Computed values

At the r2SCAN meta-GGA level, La2CTe [R-3m] shows a theoretical energy gap of 0.15 eV.

According to HSE06 hybrid DFT, Na2MgSnGe4 [I-42d] has a theoretical smallest valence-to-conduction band separation at the same k-point of 1.30 eV.

At the r²SCAN+U level, CaVSiO4 [Imma] shows a volume of 11.0 A^3/atom.

At the r2SCAN meta-GGA level, ZnAl2ZrN4 [P63mc] shows an E_f of -1.35 eV per atom.

At the r²SCAN+rVV10 level, CsNb4Br11 [Pmma] shows a current spin polarization along the optimal direction of 0.0 %, a largest altermagnetic splitting between spin-up and spin-down bands of 0.00 eV and an average AM spin splitting of 0.000 eV.

At the PBE0 level, Rb2SnF6 [Fm-3m] shows a theoretical smallest valence-to-conduction band separation at the same k-point of 8.79 eV, a mass per unit volume of 3.77 g/cc and an E_compound − E_competing phases of 22 meV atom⁻¹.

According to r²SCAN+rVV10, CuFeI4 [I-42m] has a mass per unit volume of 5.06 g/cc, an E_compound − E_competing phases of 24 meV atom⁻¹ and an atomization energy per atom of 2.77 eV per atom.

According to r2SCAN meta-GGA, CaPtF6 [R-3] has a mass per unit volume of 4.95 g/cc, an E_compound − E_competing phases of -96 meV atom⁻¹ and an atomization energy per atom of 4.22 eV per atom. In experiments on it, the density is 4.86 g/cm³ (LiSbF6 type, powder).